DFT results

Q: What does LDA give for the Ti2CuAl (110) surface in Pmmm, orthorhombic (6.9 Å thick) (remark: doubtful: it includes the strain energy of another functional's geometry)?
A: The surface energy per unit area is 2.00 J/m².